Simulation summary

| Compound | Method | Remark | ρ [g cm⁻³] | Tensile modulus [GPa] | Average cation coordination number | Average bond distance [Å] | Energy of formation ΔE_f [eV per atom] |
|---|---|---|---|---|---|---|---|
| Ta0.4Ba0.31Ti0.17Ge0.12Ox glass | r²SCAN+rVV10 | a learned potential made the glass | 6.151 | 64.4 | 6.21 | 2.292 | -3.07 |